LDA predicts that polar orthorhombic (Pca21) Hf0.5Zr0.5O2 with Mn on 3.12% of the cation sites and compensating vacancies on 1.56% of the O sites (stress-free, one quasi-random Zr16Hf15MnO63 cell, single domain, axis 1 the long one and 3 along the polarization as counted from fluorite) (remark: not checked against measurements) has an elastic stiffness C11 of 395 GPa, an elastic stiffness C22 of 389 GPa, an elastic stiffness C33 of 383 GPa, an elastic stiffness C23 of 134 GPa, an elastic stiffness C13 of 130 GPa and an elastic stiffness C12 of 162 GPa.

r²SCAN+rVV10 gives wurtzite GaN doped with 33.3% Yb on the cation sites (stress-free, Ga₃₂Yb₁₆N₄₈ SQS supercell, one configuration, monodomain) (remark: not checked against measurements) an elastic stiffness C11 of 254 GPa, an elastic stiffness C12 of 134 GPa, an elastic stiffness C13 of 122 GPa, an elastic stiffness C33 of 220 GPa and an elastic stiffness C44 of 69 GPa.

LDA gives Hf₀.₅Zr₀.₅O₂, polar orthorhombic phase (Pca21) ((101) film with εxx = εyy = -3% in the film plane, one quasirandom Hf₁₆Zr₁₆O₆₄ supercell, monodomain, index 1 for the long axis, index 3 for the polarization direction relative to fluorite) (remark: not checked against measurements) an elastic stiffness C11 of 469 GPa, an elastic stiffness C22 of 385 GPa, an elastic stiffness C33 of 382 GPa, an elastic stiffness C23 of 142 GPa, an elastic stiffness C13 of 157 GPa and an elastic stiffness C12 of 217 GPa.

r²SCAN predicts that polar orthorhombic (Pca21) HfO₂ with Pb on 9.38% of the cation sites and compensating vacancies on 4.69% of the O sites (no applied stress, random alloy modelled by one Hf₂₉Pb₃O₆₁ SQS, single-domain, axis convention: 1 the longest axis, 3 parallel to P on the fluorite-referenced branch) (remark: not checked against measurements) has an elastic stiffness C11 of 284 GPa, an elastic stiffness C22 of 307 GPa, an elastic stiffness C33 of 325 GPa, an elastic stiffness C23 of 97 GPa, an elastic stiffness C13 of 74 GPa and an elastic stiffness C12 of 95 GPa.

HSE gives Sr and Sn co-doped wurtzite AlN (8.33% and 8.33% of cation sites, respectively) (stress-free, Al₄₀Sr₄Sn₄N₄₈ SQS supercell, one configuration, monodomain) (remark: not checked against measurements) an elastic stiffness C11 of 325 GPa, an elastic stiffness C12 of 127 GPa, an elastic stiffness C13 of 107 GPa, an elastic stiffness C33 of 314 GPa and an elastic stiffness C44 of 96 GPa.

LDA gives hexagonal wurtzite Ga₀.₇₅Sc₀.₂₅N with compensating cation and N vacancies at sublattice site fractions of 4.17% and 4.17% respectively (stress-free, Ga₃₄Sc₁₂N₄₆ SQS supercell, one configuration, monodomain) (remark: not checked against measurements) an elastic stiffness C11 of 245 GPa, an elastic stiffness C12 of 106 GPa, an elastic stiffness C13 of 88 GPa, an elastic stiffness C33 of 240 GPa and an elastic stiffness C44 of 59 GPa.

HSE predicts that wurtzite AlN with Sc on 45.8% of the cation sites (stress-free, one quasi-random Al26Sc22N48 cell, single domain) has an elastic stiffness C11 of 296 GPa, an elastic stiffness C12 of 155 GPa, an elastic stiffness C13 of 140 GPa, an elastic stiffness C33 of 141 GPa and an elastic stiffness C44 of 109 GPa.

r²SCAN+rVV10 gives Li and Al co-doped wurtzite ZnO (25% and 25% of cation sites, respectively) (stress-free, Zn₂₄Li₁₂Al₁₂O₄₈ SQS supercell, one configuration, monodomain) (remark: not checked against measurements) an elastic stiffness C11 of 176 GPa, an elastic stiffness C12 of 89 GPa, an elastic stiffness C13 of 81 GPa, an elastic stiffness C33 of 180 GPa and an elastic stiffness C44 of 43 GPa.

LDA gives oxygen-deficient ferroelectric o-phase HfO₂ (Pca2_1), uncompensated, O-site vacancy fraction 3.12% ((001) film, biaxial misfit strain 0%, Hf₃₂O₆₂ computational cell, one domain, axis 1 longest, P defined relative to fluorite and pointing along axis 3) (remark: not checked against measurements) an elastic stiffness C11 of 421 GPa, an elastic stiffness C22 of 400 GPa, an elastic stiffness C33 of 365 GPa, an elastic stiffness C23 of 132 GPa, an elastic stiffness C13 of 131 GPa and an elastic stiffness C12 of 170 GPa.

r²SCAN gives wurtzite GaN with Er on 4.17% of the cation sites (stress-free, one quasi-random Ga46Er2N48 cell, single domain) (remark: not checked against measurements) an elastic stiffness C11 of 341 GPa, an elastic stiffness C12 of 131 GPa, an elastic stiffness C13 of 101 GPa, an elastic stiffness C33 of 366 GPa and an elastic stiffness C44 of 91 GPa.

LDA predicts that polar orthorhombic (Pca21) Hf₀.₅Zr₀.₅O₂ with Ba on 6.25% of the cation sites and compensating vacancies on 3.12% of the O sites ((111) film with εxx = εyy = -2% in the film plane, one quasirandom Hf₁₅Zr₁₅Ba₂O₆₂ supercell, monodomain, index 1 for the long axis, index 3 for the polarization direction relative to fluorite) (remark: not checked against measurements) has an elastic stiffness C11 of 401 GPa, an elastic stiffness C22 of 325 GPa, an elastic stiffness C33 of 312 GPa, an elastic stiffness C23 of 102 GPa, an elastic stiffness C13 of 129 GPa and an elastic stiffness C12 of 162 GPa.

HSE gives B and Gd co-doped wurtzite AlN (12.5% and 12.5% of cation sites, respectively) (stress-free, Al₃₆B₆Gd₆N₄₈ SQS supercell, one configuration, monodomain) (remark: not checked against measurements) an elastic stiffness C11 of 287 GPa, an elastic stiffness C12 of 123 GPa, an elastic stiffness C13 of 120 GPa, an elastic stiffness C33 of 286 GPa and an elastic stiffness C44 of 86 GPa.

r²SCAN predicts that polar orthorhombic (Pca21) HfO₂ with Y on 6.25% of the cation sites and compensating vacancies on 1.56% of the O sites ((111) film with εxx = εyy = -3% in the film plane, one quasirandom Hf₃₀Y₂O₆₃ supercell, monodomain, index 1 for the long axis, index 3 for the polarization direction relative to fluorite) (remark: not checked against measurements) has an elastic stiffness C11 of 428 GPa, an elastic stiffness C22 of 420 GPa, an elastic stiffness C33 of 414 GPa, an elastic stiffness C23 of 147 GPa, an elastic stiffness C13 of 149 GPa and an elastic stiffness C12 of 185 GPa.

GGA-PBEsol gives wurtzite ZnO doped with 50% Mg on the cation sites (stress-free, Zn₂₄Mg₂₄O₄₈ SQS supercell, one configuration, monodomain) (remark: not checked against measurements) an elastic stiffness C11 of 195 GPa, an elastic stiffness C12 of 111 GPa, an elastic stiffness C13 of 100 GPa, an elastic stiffness C33 of 174 GPa and an elastic stiffness C44 of 44 GPa.

HSE gives Ga-doped wurtzite ZnO with Ga on 8.33% of cation sites and charge-compensating vacancies on 4.17% of cation sites (stress-free, Zn₄₂Ga₄O₄₈ SQS supercell, one configuration, monodomain) (remark: not checked against measurements) an elastic stiffness C11 of 195 GPa, an elastic stiffness C12 of 107 GPa, an elastic stiffness C13 of 91 GPa, an elastic stiffness C33 of 195 GPa and an elastic stiffness C44 of 42 GPa.

LDA gives Pca2₁ Hf₀.₅Zr₀.₅O₂ with 6.25% Nb on cation sites and 3.12% N on anion sites (no applied stress, random alloy modelled by one Hf₁₅Zr₁₅Nb₂O₆₂N₂ SQS, single-domain, axis convention: 1 the longest axis, 3 parallel to P on the fluorite-referenced branch) (remark: not checked against measurements) an elastic stiffness C11 of 411 GPa, an elastic stiffness C22 of 407 GPa, an elastic stiffness C33 of 395 GPa, an elastic stiffness C23 of 139 GPa, an elastic stiffness C13 of 130 GPa and an elastic stiffness C12 of 165 GPa.